Computed values

crystal	case	method	remark	result
polar dissociation of an isolated CF2BrCF2Br molecule to CF2BrCFBr⁺ and F⁻ by electron impact	parent molecule: 1,2-dibromotetrafluoroethane	ωB97M-V//ωB97X-D3(BJ)	not checked against measurements	thermochemical reaction threshold ΔE(0 K) 10.01 eV
individual Mo atom on the (110) surface of Ta	-	transition-state theory on RPBE with r2SCAN+rVV10's prefactor	the same calculation in r2SCAN+rVV10 missed its lab check on barriers	k_hop per path along the easiest direction (T = 25 °C) 140 s⁻¹; k_hop per path along the easiest direction (T = 100 °C) 16000 s⁻¹; k_hop per path along the easiest direction (T = 250 °C) 3.8e+06 s⁻¹; k_hop per path along the easiest direction (T = 400 °C) 7.7e+07 s⁻¹
aqueous conversion of [WO2(C2H3O2)2(OH)2]²⁻ (distorted octahedral, singlet, ligand bound by 2 carboxyl O) to [WO3(C2H3O2)2]²⁻ (octahedral, singlet, ligand bound by 3 carboxyl O)	balanced by liquid water; ligand, in any protonation state: acetate	r2SCAN-D4/SMD//B3LYP-D4 with no outer waters	not checked against measurements	ΔG⦵ at 25 °C 3.4 kJ/mol
O interstitial at the (131) twin boundary of C54-type TiSi2	area per solute 0.73 nm², axis convention a < b < c	PBEsol	not checked against measurements	E_seg,min (bulk interstitial reference in TiSi2, negative = bound) -1.16 eV
substitutional nitrogen impurity (N_O) in amorphous In-Ga-Zn-O of composition In:Ga:Zn = 5:1:6	on a threefold-coordinated O site with In neighbors at 2.14, 2.20 and 2.21 Å in the pristine host	HSE06 (relaxed in HSE06)	a learned potential made the glass; not checked against measurements, and a related check on crystals missed; the RPA puts such levels lower in energy; one site in one model	trap depth Ec − Et (+/-) 0.26 eV
gas-phase dissociative electron attachment e⁻ + ScHEt2 → ScHEt⁻ + C2H5	-	r2SCAN-D4//ωB97X-D3(BJ)	not checked against measurements	thermochemical reaction threshold ΔE(0 K) 2.00 eV
a 5-atom Ir cluster on graphene	lowest flat-lying form	r2SCAN+rVV10	the flat form isn't level	minimum Ir–Ir distance within the cluster 2.44 Å; shortest adsorbate–C(surface) distance 2.08 Å; cluster net charge from Bader analysis 0.44 e; total Hirshfeld spin moment of the cluster 4.7 Bohr magnetons; cluster/support interaction energy with the isolated cluster kept at its adsorbed geometry (positive for attraction) 1.57 eV
amorphous In-Ga-Zn-O (In:Ga:Zn = 1:1:2)	O atom (bonded to 1 In, 1 Ga and 2 Zn; 3.72 Å from the defect) at interstitial H (charge +1; as a hydroxyl; nearest metals Ga at 2.4 Å, Zn at 2.5 Å, Ga at 3.2 Å, In at 3.3 Å and In at 3.6 Å)	LAK on r2SCAN geometries	such values missed their lab check; a learned potential made the glass	¹⁷O C_Q -2.73 MHz